Computed values

We ran r2SCAN on LuZn2 [P6/mmm] and found that its energy of formation is -0.41 eV/atom. When Al10AsGa2P7Sb4 [Cm] is calculated with PBEsol, the energy of formation is -0.30 eV/atom. When RbCdBiBr6 [P312] is calculated with PET-OMAD-S (machine-learned potential), the energy of formation is -1.14 eV/atom. When CsK3S2 [Fmmm] is calculated with vdW-DF-C09 (remark: doubtful: it includes the strain energy of another functional's geometry), the energy of formation is -1.31 eV/atom. When Co3Ni2Pd2 [C2/m] is calculated with PBEsol, the energy of formation is 0.06 eV/atom. When AlGePt2Sr [P4/nmm] is calculated with r2SCAN+SOC, the energy of formation is -0.94 eV/atom. When HgMg2S4Zn [R3m] is calculated with vdW-DF-cx, the energy of formation is -1.15 eV/atom. We ran LDA on Nb2SnTe6 [C2/m] (remark: doubtful: it includes the strain energy of another functional's geometry) and found that its energy of formation is -0.33 eV/atom.